| Crystal | Symmetry | System | Theory | Result |
|---|---|---|---|---|
| rock-salt TiN | - | -1.5% biaxial strain in the (110) plane | MEAM (force field) | strain energy 8.455 meV/atom; average of the two in-plane principal stresses (tension taken as positive) -9.655 GPa |
| In2GeSiO7 | Cm | +2% uniaxial strain along [010], other dimensions held | DFT-PBEsol | strain energy 2.545 meV/atom; stress along the uniaxial loading direction (positive for tension) 3.710 GPa |
| 1T-SnSe2 | - | +1.5% shear strain between [1-100] and [11-20] | PBE+D3(BJ) | strain energy 0.673 meV/atom; σ_shear 0.558 GPa |
| InN | F-43m | +1% biaxial strain in the (111) plane | PET-MAD-S 1.6 (machine-learned potential) | strain energy 2.800 meV/atom; average of the two in-plane principal stresses (tension taken as positive) 2.767 GPa |
| Ga4TeSe3 | P2/m | +4.5% biaxial strain in the (001) plane, other dimensions held | PET-MAD-S 1.6+D3(BJ) (machine-learned potential) | strain energy 33.57 meV/atom; average of the two in-plane principal stresses (tension taken as positive) 4.189 GPa |
| VO2(B) | - | +1% biaxial strain in the (100) plane | MACE-MPA-0 (machine-learned potential) | strain energy 1.537 meV/atom; average of the two in-plane principal stresses (tension taken as positive) 2.012 GPa |
| Hf2ZrTiS8 | P2/m | -3% biaxial strain in the (001) plane, other dimensions held | PBE+D3(BJ) | strain energy 22.09 meV/atom; average of the two in-plane principal stresses (tension taken as positive) -5.855 GPa |
| cubic TiS2 | Fd-3m | +0.75% biaxial strain in the (001) plane | PET-OMAD-S+D3(BJ) (machine-learned potential) | strain energy 0.516 meV/atom; average of the two in-plane principal stresses (tension taken as positive) 0.626 GPa |
| MnCoNi6 | C2/m | -1% biaxial strain in the (001) plane | MEAM (force field) | strain energy 2.039 meV/atom; average of the two in-plane principal stresses (tension taken as positive) -2.962 GPa |
| SiGe3O8 | Immm | -1.5% biaxial strain in the (001) plane | DFT-PBEsol | strain energy 9.817 meV/atom; average of the two in-plane principal stresses (tension taken as positive) -11.43 GPa |
| GeSi2N4 | Pm | -3% biaxial strain in the (100) plane | DFT-PBEsol | strain energy 26.88 meV/atom; average of the two in-plane principal stresses (tension taken as positive) -13.27 GPa |
| SnGeS2Se2 | - | freestanding sheet, +2% uniaxial strain along a shortest lattice vector, other dimensions held | DFT-r2SCAN | strain energy 3.246 meV/atom; uniaxial stress (tension positive) 1.400 N/m |
| Cu3Co2 | R-3m | +1% biaxial strain in the (0001) plane | PET-OMat-S (machine-learned potential) | strain energy 2.356 meV/atom; average of the two in-plane principal stresses (tension taken as positive) 3.278 GPa |
| AlAuSb4O12 | P2/m | +0.8% biaxial strain in the (010) plane | DFT-PBE | strain energy 0.811 meV/atom; average of the two in-plane principal stresses (tension taken as positive) 1.280 GPa |
| MoW3S8 | - | freestanding sheet, -1% uniaxial strain in its plane, at right angles to a shortest lattice vector | DFT-PBEsol | strain energy 1.436 meV/atom; uniaxial stress (tension positive) -1.485 N/m |
| PbAg2O2 | C2/c | -1.5% biaxial strain in the (001) plane | CHGNet 0.3.0 (machine-learned potential) | strain energy 0.802 meV/atom; average of the two in-plane principal stresses (tension taken as positive) -0.440 GPa |
| Ba2CuO2Cl | R-3m | -2% biaxial strain in the (0001) plane | PET-OMat-S (machine-learned potential) | strain energy 5.200 meV/atom; average of the two in-plane principal stresses (tension taken as positive) -1.621 GPa |
| Ge3Si3N8 | C2 | +0.8% uniaxial strain along [001] | DFT-PBEsol | strain energy 0.394 meV/atom; stress along the uniaxial loading direction (positive for tension) 1.552 GPa |
| Ni3Pd2RuFe2 | Pmm2 | +1.5% biaxial strain in the (010) plane, other dimensions held | PET-OMat-S (machine-learned potential) | strain energy 6.713 meV/atom; average of the two in-plane principal stresses (tension taken as positive) 5.557 GPa |
| GeSiC2 | P-4m2 | -2.25% biaxial strain in the (001) plane, other dimensions held | SevenNet-0+D3(BJ) (machine-learned potential) | strain energy 16.88 meV/atom; average of the two in-plane principal stresses (tension taken as positive) -11.43 GPa |
| HfK2F6 | C2/c | +2% biaxial strain in the (001) plane, other dimensions held | PET-OMAD-S (machine-learned potential) | strain energy 3.256 meV/atom; average of the two in-plane principal stresses (tension taken as positive) 1.740 GPa |
| CuLaOSe | P4/nmm | -1% biaxial strain in the (001) plane | PET-OMAD-S (machine-learned potential) | strain energy 1.487 meV/atom; average of the two in-plane principal stresses (tension taken as positive) -1.375 GPa |
| Pt3TeSSe4 | - | sheet, +1.6% uniaxial strain along a shortest lattice vector | DFT-PBEsol | strain energy 2.101 meV/atom; uniaxial stress (tension positive) 1.086 N/m |
| Nb3Ga3N8 | Pm | +2% biaxial strain in the (100) plane, other dimensions held | DFT-PBE | strain energy 9.256 meV/atom; average of the two in-plane principal stresses (tension taken as positive) 5.240 GPa |